* Ti2IBr3 in Pmn21: r2SCAN+U+rVV10 V$_{zz}$ at the I nucleus -3.62 ×10²¹ V/m², (V$_{xx}$ − V$_{yy}$)/V$_{zz}$ at the I site 0.92, magnitude of C$_{Q}$(I) 60.1 MHz, maximum iodine nuclear quadrupole resonance (NQR) frequency 16.1 MHz